When YAlF<sub>6</sub> [Fm-3m] ((001) biaxial strain, ε<sub>∥</sub> = +3%, ε<sub>⊥</sub> = 0) is calculated with r2SCAN, the static dielectric constant ε<sub>0</sub> is 5.7.